[r²SCAN+U+rVV10] trigonal MnGeO3(TeO3) [P3]: computed direct band gap = 1.61 eV
[r²SCANh] LiMnAs [P4/nmm]: computed direct band gap = 1.92 eV, theoretical density = 4.20 g/cm^3, energy relative to competing phases = 31 meV atom⁻¹; vs lab value: density 4.02 g/cm³ (LiMnP type, measured density)